Computed values

[RPBE on rescaled rev-vdW-DF2 geometries] Cu(100) with one top-layer Cu atom replaced by Ag (remark: the same calculation in rev-vdW-DF2 missed its lab check on pure metals): Ag_Cu defect formation energy with chemical potentials from solid Ag and solid Cu = -0.16 eV, ΔE_seg (this site minus the equivalent site at 5.4 Å depth) = -0.57 eV
[BEEF-vdW on rescaled rev-vdW-DF2 geometries] Ru(10-11) with one top-layer Ru atom replaced by Ge (remark: the same calculation in rev-vdW-DF2 missed its lab check on pure metals): Ge_Ru defect formation energy with chemical potentials from solid Ge and solid Ru = -1.63 eV, ΔE_seg (this site minus the equivalent site at 4.4 Å depth) = -1.83 eV
[BEEF-vdW on rescaled rev-vdW-DF2 geometries] Cu in place of one Al atom in the top plane of the Al(111) surface (remark: the same calculation in rev-vdW-DF2 missed its lab check on pure metals): Cu_Al defect formation energy with chemical potentials from solid Cu and solid Al = -0.10 eV, ΔE_seg (this site minus the equivalent site at 4.7 Å depth) = 0.00 eV
[r²SCAN] substitutional V on the Ti site in amorphous TiN, mean over sites (remark: not checked against measurements; a learned potential made the glass): substitutional energy with respect to bulk vanadium and bulk titanium = 1.16 eV
[RPBE on rescaled rev-vdW-DF2 geometries] Ti in place of one Mo atom 1.4 Å below the Mo(100) surface (remark: the same calculation in rev-vdW-DF2 missed its lab check on pure metals): Ti_Mo defect formation energy with chemical potentials from solid Ti and solid Mo = -0.49 eV, ΔE_seg (this site minus the equivalent site at 4.6 Å depth) = 0.01 eV
[RPBE on rescaled rev-vdW-DF2 geometries] substitutional In at a lattice site 4.0 Å below the ferromagnetic Ni(111) surface (remark: the same calculation in rev-vdW-DF2 missed its lab check on pure metals): In-for-Ni substitutional energy with μ(In) = E(InH3, gas) − (3/2)E(H2, gas) and μ(Ni) = E(FM bulk Ni) per atom = -1.28 eV
[BEEF-vdW on rescaled rev-vdW-DF2 geometries] single tungsten atom substituted into the rhodium lattice 4.0 Å beneath the (110) face (remark: the same calculation in rev-vdW-DF2 missed its lab check on pure metals): W_Rh defect formation energy with chemical potentials from solid W and solid Rh = -1.14 eV, ΔE_seg (this site minus the equivalent site at 5.2 Å depth) = -0.08 eV
[r2SCAN+rVV10 on rescaled rev-vdW-DF2 geometries] Cl in place of one Si atom 1.5 Å below the Si-terminated CoSi2(111) surface (remark: the same calculation in rev-vdW-DF2 missed its lab check on pure metals; the thin clean slab is slightly more stable with its upper planes slid; metastable, as the impurity lies over 1 eV lower away from the site): E_f(Cl_Si) vs. HCl(g) − 0.5 H2(g) and solid Si = 3.48 eV, ΔE_seg (this site minus the equivalent site at 6.1 Å depth) = -0.10 eV
[RPBE on rescaled rev-vdW-DF2 geometries] substitutional Hf at a lattice site 4.0 Å below the ferromagnetic Co(0001) surface (remark: the same calculation in rev-vdW-DF2 missed its lab check on pure metals): substitution energy of Hf for Co relative to solid Hf and ferromagnetic bulk Co = 0.06 eV
[rev-vdW-DF2] Nb(110) with one top-layer Nb atom replaced by Si (remark: this method missed its lab check on pure metals): Si_Nb defect formation energy with chemical potentials from solid Si and solid Nb = -1.32 eV, ΔE_seg (this site minus the equivalent site at 4.6 Å depth) = -0.22 eV
[BEEF-vdW on rescaled rev-vdW-DF2 geometries] O in place of one W atom 4.6 Å below the W(100) surface, O relaxes off the site (remark: the same calculation in rev-vdW-DF2 missed its lab check on pure metals): E_sub (O from H2O(g) − H2(g), W to W(s)) = 3.67 eV
[BEEF-vdW on rescaled rev-vdW-DF2 geometries] Ti_Si in NiSi(111) (Ni/Si-terminated, site depth 4.9 Å), axes b < a < c (remark: the same calculation in rev-vdW-DF2 missed its lab check on pure metals): Ti_Si defect formation energy with chemical potentials from solid Ti and solid Si = 0.47 eV
[rev-vdW-DF2] Ta in place of one Si atom 0.6 Å below the Co/Si-terminated CoSi(100) surface (remark: this method missed its lab check on pure metals; the clean slab may be magnetic): Ta_Si defect formation energy with chemical potentials from solid Ta and solid Si = 0.84 eV
[RPBE on rescaled rev-vdW-DF2 geometries] substitutional H at the Al site 4.2 Å below the Al/Ni-terminated NiAl(110) surface, H sits at the side of the vacancy, whose formation is included (remark: the same calculation in rev-vdW-DF2 missed its lab check on pure metals): substitution energy (H taken from gaseous ½ H2, Al returned to solid Al) = 2.59 eV
[rev-vdW-DF2] I in place of one Pt atom 2.3 Å below the Pt(111) surface (remark: this method missed its lab check on pure metals): E_f(I_Pt) vs. HI(g) − 0.5 H2(g) and solid Pt = 1.42 eV, ΔE_seg (this site minus the equivalent site at 4.6 Å depth) = -0.54 eV
[RPBE on rescaled rev-vdW-DF2 geometries] Si in place of one Ta atom 3.3 Å below the Si-terminated TaSi2(10-12) surface (remark: the same calculation in rev-vdW-DF2 missed its lab check on pure metals; metastable, as a structure with a displaced host atom lies lower): Si_Ta defect formation energy with chemical potentials from solid Si and solid Ta = 3.44 eV, ΔE_seg (this site minus the equivalent site at 4.2 Å depth) = -0.46 eV
[rev-vdW-DF2] Si-terminated NiSi2(111) slab with one Ti atom substituted for Si in its uppermost atomic plane, Ti relaxes off the site (remark: this method missed its lab check on pure metals): Ti_Si defect formation energy with chemical potentials from solid Ti and solid Si = -0.19 eV, ΔE_seg (this site minus the equivalent site at 4.6 Å depth) = 0.39 eV
[PBEsol on r2SCAN geometries] Au on Ta's site in amorphous Ta50C25N25, mean over sites (remark: not checked against measurements; a learned potential made the glass): substitutional energy with respect to bulk gold and bulk tantalum = 2.79 eV
[BEEF-vdW on rescaled rev-vdW-DF2 geometries] P_Si in δ-Ni2Si(100) (Ni termination, depth 0.6 Å), axes b < a < c (remark: the same calculation in rev-vdW-DF2 missed its lab check on pure metals; the clean slab may be magnetic): substitutional impurity formation energy (μ_P set by gaseous PH3 minus 3/2 H2, μ_Si by bulk solid Si) = -0.62 eV
[BEEF-vdW on rescaled rev-vdW-DF2 geometries] single ruthenium atom substituted into the palladium lattice 4.5 Å beneath the (111) face (remark: the same calculation in rev-vdW-DF2 missed its lab check on pure metals): Ru_Pd defect formation energy with chemical potentials from solid Ru and solid Pd = 0.60 eV
[r²SCAN] substitutional W on the Ta site in amorphous Ta75Si25, mean over sites (remark: not checked against measurements; a learned potential made the glass): substitutional energy with respect to bulk tungsten and bulk tantalum = 0.11 eV
[BEEF-vdW on rescaled rev-vdW-DF2 geometries] one Hf atom replacing one Si atom 3.1 Å under the Si-terminated (111) face of TiSi2 in the C54 structure, axes a < b < c (remark: the same calculation in rev-vdW-DF2 missed its lab check on pure metals; the clean surface is partly reconstructed): Hf_Si defect formation energy with chemical potentials from solid Hf and solid Si = 0.80 eV, ΔE_seg (this site minus the equivalent site at 4.4 Å depth) = -0.45 eV
[r2SCAN+rVV10 on rescaled rev-vdW-DF2 geometries] Pd in place of one Al atom 4.9 Å below the Al/Sc-terminated Al3Sc(111) surface (remark: the same calculation in rev-vdW-DF2 missed its lab check on pure metals): Pd_Al defect formation energy with chemical potentials from solid Pd and solid Al = -0.88 eV
[RPBE on r2SCAN geometries] substitutional Sn on the Ta site in amorphous Ta2N, mean over sites (remark: not checked against measurements; a learned potential made the glass): substitutional energy with respect to bulk tin and bulk tantalum = 2.19 eV
[r²SCAN] Au on Ta's site in amorphous Ru50Ta50, mean over sites (remark: not checked against measurements; a learned potential made the glass; only 2 sites gave a value): substitutional energy with respect to bulk gold and bulk tantalum = 0.72 eV
[rev-vdW-DF2] Al-terminated Al3Ti(110) slab with one Br atom substituted for Al in its uppermost atomic plane, Br relaxes off the site (remark: this method missed its lab check on pure metals): E_f(Br_Al) vs. HBr(g) − 0.5 H2(g) and solid Al = -0.64 eV, ΔE_seg (this site minus the equivalent site at 5.4 Å depth) = -2.44 eV
[rev-vdW-DF2] Si-terminated IrSi(011) surface with one Si atom at 4.5 Å depth replaced by O, axes b < a < c (remark: this method missed its lab check on pure metals): E_sub (O from H2O(g) − H2(g), Si to Si(s)) = 4.75 eV
[RPBE on r2SCAN geometries] substitutional Al on the Ta site in amorphous Ta36Si14N50, mean over sites (remark: not checked against measurements; a learned potential made the glass; only 1 site gave a value): substitutional energy with respect to bulk aluminum and bulk tantalum = -0.09 eV
[r²SCAN] substitutional Sb on the Ni site in amorphous Zr61Ni39, mean over sites (remark: not checked against measurements; a learned potential made the glass; only 2 sites gave a value): substitutional energy with respect to bulk antimony and bulk nickel = -0.60 eV
[rev-vdW-DF2] Al-terminated γ-TiAl(110) with one Al atom replaced by N at a depth of 5.5 Å, indices of the four-atom cell, N relaxes off the site (remark: this method missed its lab check on pure metals): substitutional impurity formation energy (μ_N set by gaseous NH3 minus 3/2 H2, μ_Al by bulk solid Al) = 0.68 eV
[RPBE on rescaled rev-vdW-DF2 geometries] Zn in place of one Si atom 2.7 Å below the Si-terminated hexagonal MoSi2(10-11) surface (remark: the same calculation in rev-vdW-DF2 missed its lab check on pure metals): Zn_Si defect formation energy with chemical potentials from solid Zn and solid Si = 0.93 eV, ΔE_seg (this site minus the equivalent site at 4.5 Å depth) = -0.03 eV
[r2SCAN+rVV10 on rescaled rev-vdW-DF2 geometries] Al in place of one Ti atom 0.4 Å below the Si/Ti-terminated TiSi(210) surface, axes b < c < a (remark: the same calculation in rev-vdW-DF2 missed its lab check on pure metals): Al_Ti defect formation energy with chemical potentials from solid Al and solid Ti = 1.24 eV, ΔE_seg (this site minus the equivalent site at 5.1 Å depth) = -1.66 eV